Mn$_{2}$Tl$_{3}$Cl$_{2}$F$_{5}$ (I4/mmm) | r²SCAN+U+rVV10 | enthalpy of formation -2.18 eV atom⁻¹
BaGa2Sn2 (I4/mmm) | r²SCAN | R(450 nm) 66 % | R(550 nm) 61 % | R(633 nm) 54 % | R(650 nm) 54 %
stibiotantalite (TaSbO$_{4}$) | r²SCAN | O 2p orbital occupancy per atom 4.9 | centroid of the occupied O 2p PDOS (E$_{VBM}$ = 0) -2.98 eV
Li3PaGe2Se6 (C2/m) | r²SCAN | ΔE(VB1–VB2) 0.44 eV
Zn$_{2}$NiSi$_{2}$ (C2/m) | r²SCAN | imaginary part of the interband dielectric function at 3 eV 22 | imaginary part of the interband dielectric function at 5 eV 9.8
CuPtCsH$_{6}$ (P312) | r²SCAN | enthalpy of formation -0.21 eV atom⁻¹
C$_{13}$H$_{11}$NO$_{5}$ (P-1) | r²SCAN+rVV10 | G-modulus 5.7 GPa | Young modulus 15.2 GPa | Poisson's coefficient ν 0.34 | density 1.53 g/cc | bulk modulus B 13.0 GPa | universal elastic anisotropy (A$_{U}$) 16
Hg$_{2}$AgRb$_{3}$Cl$_{9}$ (P-3m1) | r²SCAN+rVV10 | average volume per atom 27.8 A^3/atom